Computed values

[r2SCAN+D3(BJ)] HfVSe3Te in Pm, spins ferromagnetic: computed band gap = 0.00 eV
[HSE12s] SnGe5Se5Te in P3m1: computed band gap = 0.51 eV
[DSH] Al7AsSb6 in I-4m2: computed band gap = 1.65 eV
[HSE06+D3(BJ)] HfO3 in Cmcm, -1% biaxial strain in the (010) plane: computed band gap = 5.16 eV
[DFT (r2SCAN)] Ga6BAs7 in R3m: computed band gap = 0.17 eV
[PBEsol+DMFT] TiNbSn2As2 in P4mm, +1.5% biaxial strain in the (001) plane: computed band gap = 0.00 eV
[DFT (r2SCAN)] CdGePSb in Cc, P1 order with 67% unlike pairs: computed band gap = 0.36 eV
[r2SCAN+rVV10] IrNiCu2 in C2/m, -1% biaxial strain in the (100) plane: computed band gap = 0.00 eV